compound; space group; theory; result
Ga2Pt6La3; #229; DFT-r2SCAN; "⟨V_Bader⟩(La) 23.5 Å^3; ⟨V_Bader⟩(Pt) 21.0 Å^3; ⟨V_Bader⟩(Ga) 15.0 Å^3"
LaY3S4; Cmmm; DFT-r2SCAN; "orbital-resolved DOS at E_F for La 5d (eV⁻¹ per La atom) 0.73; orbital-resolved DOS at E_F for La 4f (eV⁻¹ per La atom) 0.22; orbital-resolved DOS at E_F for Y 4d (eV⁻¹ per Y atom) 0.71; orbital-resolved DOS at E_F for S 3p (eV⁻¹ per S atom) 0.072"
Mg6Ag10Ga; P-31m; DFT-r2SCAN; "Ga NQCC (absolute value) 18.1 MHz; highest-frequency Ga NQR line 9.05 MHz"
LaSrC4; #12; DFT-r2SCAN; ρλ product along the least favorable axis 44.6 ×10⁻¹⁶ Ω m²
ZnIr4Y2Ge3; #115; DFT-r2SCAN; "Ge 4s PDOS per atom integrated over occupied states 1.4; E_F-referenced center of mass of the occupied Ge 4s partial DOS -9.81 eV; Ge 4p PDOS per atom integrated over occupied states 2.9; E_F-referenced center of mass of the occupied Ge 4p partial DOS -4.30 eV"
Ba2PAt; R-3m; r2SCAN+rVV10; "m* of holes parallel to the (001) plane 5.8 m_e; hole effective mass along [001] 13 m_e"
CdMnC2O6; #148; r2SCAN+U; cell volume per atom 10.9 Å³/atom
CdCa3Br8; #166; r2SCAN with spin–orbit coupling; r2SCAN gap with SOC 3.59 eV
RbAg2PSe3S; Cm; r2SCAN+rVV10; "electron m* at 16° relative to [101] 0.18 m_e; m_e*[010] 0.19 m_e; electron m* at 6° relative to [10−1] 0.28 m_e"
RuCoLiF6; #163; r2SCAN+U; "⟨q_Bader⟩(Li) 0.92 e; ⟨q_Bader⟩(Co) 1.56 e; ⟨q_Bader⟩(Ru) 1.84 e; ⟨q_Bader⟩(F) -0.72 e"
Ru3LuO9; #11; DFT-r2SCAN; "effective mass of holes in the b direction 3.7 m_e; hole effective mass m_h* at 33° from the (001) normal 4.4 m_e; effective mass of holes at 33° to the a-axis 14 m_e"
SnRh3Ti2; #164; DFT-r2SCAN; "electric field gradient V_zz at Sn -4.62 ×10²¹ V/m²; asymmetry parameter η of the Sn EFG tensor 0.00"
Cr2Mg2O7; #12; r2SCAN+U; "hole effective mass at 4° from the normal to the bc plane 2.8 m_e; hole eff. mass (4° from c) 5.9 m_e; effective mass of holes in the b direction 11 m_e"
Bi9Sb; #8; r2SCAN+rVV10; "bare plasma frequency ω_pl 1.81 eV; Fermi-surface rms average of v_F 7.56 ×10⁵ m/s; λ × ρ_0 119 ×10⁻¹⁶ Ω m²; minimum unscreened plasma frequency 1.74 eV; maximum plasma frequency 1.87 eV; ρ × λ (best axis) 113 ×10⁻¹⁶ Ω m²"
Ru3Ba4PoO12; #12; DFT-r2SCAN; formation energy -2.01 eV/atom
PdIrSr2N; #123; DFT-r2SCAN; "energy width ΔE of the hyperbolic window 0.00 eV; ⟨ε_2^inter⟩ (800–2500 nm) 20"
Cu2TaS4; P-42m; r2SCAN+rVV10; "⟨q_Bader⟩(Cu) 0.55 e; ⟨q_Bader⟩(Ta) 1.97 e; ⟨q_Bader⟩(S) -0.77 e"
AgAu3S2; R-3m; r2SCAN shifted to the HSE06 gap with spin–orbit coupling; "refractive index at 589 nm (E ⊥ c) 3.47; refractive index n in the crystallographic c direction at λ = 589 nm 3.00"
Ti3Ni4Al; P4/mmm; DFT-r2SCAN; "Ti 3d PDOS per atom integrated over occupied states 2.9; E_F-referenced center of mass of the occupied Ti 3d partial DOS -2.49 eV; Ni 3d PDOS per atom integrated over occupied states 8.8; E_F-referenced center of mass of the occupied Ni 3d partial DOS -2.52 eV; Al 3p PDOS per atom integrated over occupied states 2.7; E_F-referenced center of mass of the occupied Al 3p partial DOS -3.66 eV"
C6H2O2Cl4·3H2O; #2; r2SCAN+rVV10; "effective electron mass along a direction 3° from [010] 0.47 m_e; conduction-band effective mass at 5° from the normal to the (001) plane 2.6 m_e; m_e* at 5° from a 8.7 m_e"
ZnCaO2; #62; GW (G0W0 from r2SCAN); "calculated min. direct gap 4.37 eV; QP weight at the VBM 0.77; Z_CBM 0.83; calculated band gap in the presence of spin-orbit coupling 4.30 eV; calculated smallest same-k valence-to-conduction gap with SOC 4.37 eV"
ScSrNaCl6; #163; r2SCAN+rVV10; "⟨q_Bader⟩(Na) 0.90 e; ⟨q_Bader⟩(Sr) 1.63 e; ⟨q_Bader⟩(Sc) 2.02 e; ⟨q_Bader⟩(Cl) -0.76 e"
U2PaRb3S6; #12; DFT-HSE06; calculated energy gap 0.00 eV
C9H7FO4; #2; r2SCAN+rVV10; electron effective mass 5.50 m_e
RbZn2(BO3)Br2; R32; DFT-r2SCAN; "O 2p PDOS per atom integrated over occupied states 5.2; DOS-weighted average of E − E_VBM over occupied O 2p states -3.01 eV; Br 4p PDOS per atom integrated over occupied states 5.7; DOS-weighted average of E − E_VBM over occupied Br 4p states -0.80 eV"
trimagnesium diantimonide; #12; r2SCAN+rVV10 shifted to the HSE06 gap; "n (λ = 589 nm, E at 29° to a) 4.07; index of refraction for b-polarized light (589 nm) 4.10; refractive index (589 nm, 18° from c) 4.58"
Sn3ZnCs2Se8; #19; r2SCAN+rVV10; "electric field gradient V_zz at Zn 1.02 ×10²¹ V/m²; asymmetry parameter η of the Zn EFG tensor 0.15; Zn NQCC (absolute value) 3.00 MHz; highest-frequency Zn NQR line 0.897 MHz"
ZnMn4Zr5; #123; DFT-r2SCAN; B_0 89 GPa
Ir2FeGa; P4/mmm; DFT-r2SCAN; "ρλ product along the least favorable axis 27.2 ×10⁻¹⁶ Ω m²; transport spin polarisation 18 %"
SnZnIrNi; #216; DFT-r2SCAN; DOS at the Fermi level 0.58 per eV per atom
NiFeSc2C; #123; DFT-r2SCAN; "interband ε_2 at 0.5 eV 41; interband ε_2 at 0.75 eV 34; interband ε_2 at 1 eV 31; interband ε_2 at 1.25 eV 25; interband ε_2 at 1.5 eV 15; interband ε_2 at 2 eV 15"
RbIrP2O8; #148; DFT-HSE06; max. abs. magnetic moment per Ir atom (within atomic spheres) 0.87 μ_B